DFT results

Within r2SCAN, an O atom (bonded to 1 In and 2 Ga; 2.91 Å from the defect) at interstitial H (charge +1; as a hydroxyl; nearest metals Ga at 2.5 Å, Zn at 2.5 Å, Ga at 2.7 Å, Ga at 3.4 Å and In at 3.4 Å) in amorphous phase of InGaZnO4 (270 K/ps quench) (remark: not checked against measurements; a learned potential made the glass; without the cell's charged background, about 0.2 eV higher per unit of positive charge; with the core hole its sign may differ) is found to have an initial-state O 1s binding-energy shift (relative to its element's mean in the defect-free film) of 0.64 eV and an initial-state O 1s binding-energy shift (relative to the same atom without the defect) of 0.57 eV. Within r²SCAN+rVV10, the etch step (*O)SiF3 + HF(g) + HF(g) → *OH + HF(g) + SiF4(g) (HF breaking the last Si-O back bond, with a second HF as the proton's relay; once the site has reacted with 1 HF) on OH-covered amorphous SiO2 (4.1 nm⁻²) (initial first coordination shell of one Si: F at 1.56, 1.57, 1.57 Å and O at 1.59 Å, in-plane cell area 1.45 nm²) (remark: not checked against measurements; one patch of a glass that a learned potential made; one site of one small amorphous model; the surface is metastable, as it has a lower form) is found to have a co-adsorption energy of both molecules before reaction (negative if bound) of -1.33 eV, a reaction energy (from the separated reactants to the separated products) of -0.16 eV, a reaction energy (from the separated reactants to the adsorbed products, before desorption) of -1.15 eV and a desorption energy of both gaseous products of 0.99 eV. Mo(C6H6)2 adsorbed on amorphous HfO2 with 6.7×10¹⁴ OH/cm² (1.19 nm² surface unit cell) was studied in transition-state theory on HSE06-D3(BJ)//r²SCAN+rVV10 (remark: not checked against measurements; a structure isn't fully relaxed; one patch of a glass that a learned potential made), where its Arrhenius activation energy of molecular desorption (250 °C) equals 1.25 eV, its log10 of the rate constant of molecular desorption in s⁻¹ (150 °C) equals 1.5, its log10 of the rate constant of molecular desorption in s⁻¹ (250 °C) equals 4.4, its log10 of the rate constant of molecular desorption in s⁻¹ (350 °C) equals 6.3 and its log10 of the rate constant of molecular desorption in s⁻¹ (450 °C) equals 7.7.